With PBEsol ΔSCF on r2SCAN geometries, we obtain for F on O's site next to interstitial F in α-quartz SiO2 in P3221 (charge 0, atom: F with 1 Si at 1.59 Å, part of the defect, the lower in binding energy of 2 such) (remark: such values missed their lab check, which had only other elements) a F 1s core-level binding energy shift relative to substitutional F on the O site in charge state +1 of -3.99 eV.